{"compound": "RhMgCuF6", "space_group": "P42nm", "method": "DFT (r2SCAN)", "enthalpy of formation [eV/atom]": -2.3}
{"compound": "Al4CuCo3", "space_group": "P4/mmm", "method": "DFT (r2SCAN)", "elastic stiffness constant C11 [GPa]": 278, "elastic stiffness constant C12 [GPa]": 106, "elastic stiffness constant C13 [GPa]": 121, "elastic stiffness constant C33 [GPa]": 238, "elastic stiffness constant C44 [GPa]": 145, "elastic stiffness constant C66 [GPa]": 141}
{"compound": "Li2SrMgCl6", "space_group": "R3", "method": "r²SCAN shifted to the HSE06 gap", "zero-frequency electronic refractive index": 1.69, "optical dielectric constant": 2.84, "index of refraction at 589 nm": 1.71, "long-wavelength birefringence": 0.006, "birefringence (λ = 589 nm)": 0.007, "Abbe's number": 49}
{"compound": "C12H14Cl2N2", "space_group": "Pnnm", "method": "r²SCAN+rVV10", "hole mass parallel to the c-axis [mₑ]": 6.9, "a-axis hole effective mass [mₑ]": 13, "hole effective mass along the b axis [mₑ]": 30}
{"compound": "NpHgBa2S6", "space_group": "P21/c", "method": "r²SCAN+rVV10", "occupied Np 5f band center relative to the valence band maximum [eV]": -1.09, "n(S 3p) per atom summed over filled states": 4.8, "occupied S 3p band center relative to the valence band maximum [eV]": -1.69}
{"compound": "La3Ni4Al2", "space_group": "C2/m", "method": "DFT (r2SCAN)", "n(La 5d) per atom summed over filled states": 2.3, "lanthanum 5d band centre (filled states only, Fermi level at zero) [eV]": -2.11, "n(La 4f) per atom summed over filled states": 0.2, "lanthanum 4f band centre (filled states only, Fermi level at zero) [eV]": -1.59, "n(Ni 3d) per atom summed over filled states": 8.9, "nickel 3d band centre (filled states only, Fermi level at zero) [eV]": -1.90}
{"compound": "WFeCl5", "space_group": "C2/c", "method": "r²SCAN+U+rVV10", "Pugh's ductility index (B/G)": 2.40, "longitudinal sound velocity [km/s]": 2.76, "transverse acoustic velocity [km/s]": 1.43, "Debye-averaged speed of sound [km/s]": 1.60, "characteristic Debye temperature Θ [K]": 167, "lower limit of lattice thermal conductivity [W/(m·K)]": 0.38}
{"compound": "Au2RhHf", "space_group": "P4/nmm", "method": "DFT (r2SCAN)", "n(Hf 5d) per atom summed over filled states": 2.9, "hafnium 5d band centre (filled states only, Fermi level at zero) [eV]": -3.14, "n(Rh 4d) per atom summed over filled states": 8.3, "rhodium 4d band centre (filled states only, Fermi level at zero) [eV]": -2.58, "n(Au 5d) per atom summed over filled states": 9.6, "gold 5d band centre (filled states only, Fermi level at zero) [eV]": -5.00}
{"compound": "CaBa3Si2", "space_group": "Ibam", "method": "DFT (r2SCAN)", "enthalpy of formation [eV/atom]": -0.4}
{"compound": "MoVZnO4", "space_group": "C2/c", "method": "r²SCAN+U", "average volume of zinc atoms by Bader partitioning [Å3]": 10.9, "average volume of vanadium atoms by Bader partitioning [Å3]": 7.9, "average volume of molybdenum atoms by Bader partitioning [Å3]": 11.9, "average volume of oxygen atoms by Bader partitioning [Å3]": 12.1}
{"compound": "MgRb2Br4", "space_group": "I4/mmm", "method": "r²SCAN+rVV10 shifted to the HSE06 gap", "zero-frequency electronic refractive index": 1.71, "optical dielectric constant": 2.92, "index of refraction at 589 nm": 1.74, "long-wavelength birefringence": 0.003, "birefringence (λ = 589 nm)": 0.003, "Abbe's number": 36}
{"compound": "Sn2Pd9Zr", "space_group": "P4/mmm", "method": "DFT (r2SCAN)", "DOS at EF [per eV per atom]": 0.21}
{"compound": "In8Se", "space_group": "I4/mmm", "method": "DFT (r2SCAN)", "width of the hyperbolic frequency range [eV]": 0.00, "mean ε2 over 800–2500 nm (interband only, no Drude term)": 84}
{"compound": "CoCeK2O4", "space_group": "I-4", "method": "hybrid DFT (HSE06)", "maximum absolute local magnetic moment on Co (atomic-sphere integration) [μB]": 2.50}
{"compound": "C11H21N2O5P", "space_group": "P21", "method": "DFT (r2SCAN)", "r2SCAN gap without SOC [eV]": 4.37}
{"compound": "CsTl2ZrBr8", "space_group": "P2/m", "method": "r²SCAN+rVV10", "enthalpy of formation [eV/atom]": -1.4}